Calculations on Ti on B's site in BN (space group F-43m) (net spin 0 μB at charge +1 and 1 μB at charge 0) with HSE (remark: such values missed their lab check) yield a lattice relaxation energy in charge state +1, starting from the relaxed structure of charge state 0 of 0.51 eV, a S (q = +1, from the q = 0 geometry) of 4.2, an effective vibrational energy ħΩ of the charge +1 state along the +1/0 configuration coordinate of 110 meV, a lattice relaxation energy in charge state 0, starting from the relaxed structure of charge state +1 of 0.53 eV, a S (q = 0, from the q = +1 geometry) of 4.3 and an effective vibrational energy ħΩ of the charge 0 state along the +1/0 configuration coordinate of 112 meV.

Calculations on the vacancy-P pair (V_Si–P_Si) in zinc-blende Si0.5Ge0.5 (ordered alloy, total magnetic moment 0 μB for q = +1 and 1 μB for q = 0) with DD-r²SCAN (remark: the same atoms are lower as another defect; the spin is unsure; a lower electronic state was found; such values missed their lab check) yield a lattice relaxation energy in charge state +1, starting from the relaxed structure of charge state 0 of 0.13 eV, a S (q = +1, from the q = 0 geometry) of 14, an effective vibrational energy ħΩ of the charge +1 state along the +1/0 configuration coordinate of 10 meV, a lattice relaxation energy in charge state 0, starting from the relaxed structure of charge state +1 of 0.13 eV, a S (q = 0, from the q = +1 geometry) of 14 and an effective vibrational energy ħΩ of the charge 0 state along the +1/0 configuration coordinate of 9 meV.